Within transition-state theory with Eckart tunneling on PW6B95-D3(BJ)//ωB97X-D3(BJ), the gas-phase ligand exchange Cu(iPr-amd) + SiH2Cl2 → CuCl + SiH2ClN(C(CH3)(NCH(CH3)2))(CH(CH3)2) (iPr-amd: N,N'-diisopropylacetamidinate) (remark: not checked against measurements; a lower saddle may exist; overstated, as the saddle lies below the reactants; the pair may be trapped as a complex) is found to have a base-10 logarithm of the limiting high-pressure rate constant k∞ in cm³ molecule⁻¹ s⁻¹ at 100 °C of -10.4, a base-10 logarithm of the limiting high-pressure rate constant k∞ in cm³ molecule⁻¹ s⁻¹ at 200 °C of -11.6, a base-10 logarithm of the limiting high-pressure rate constant k∞ in cm³ molecule⁻¹ s⁻¹ at 300 °C of -12.4 and a base-10 logarithm of the limiting high-pressure rate constant k∞ in cm³ molecule⁻¹ s⁻¹ at 400 °C of -12.9.
Tetrakis(dimethylamido)zirconium adsorbed on a full inhibitor layer of aniline (bound by aniline → C6H6N* + ½ H2; 4.5 per nm²), less one molecule per cell, on bare TiN(100) surface (slab cell with a surface area of 1.78 nm²) was studied in transition-state theory on r²SCAN+rVV10 (remark: not checked against measurements; with estimated vibrations), where its Arrhenius parameter Ea of molecular desorption at 250 °C equals 0.66 eV, its log10(A_des / s⁻¹) for molecular desorption at 250 °C equals 19.0, its base-10 logarithm of the rate constant for desorption of the intact molecule in s⁻¹ at 150 °C equals 11.1 and its base-10 logarithm of the rate constant for desorption of the intact molecule in s⁻¹ at 250 °C equals 12.7.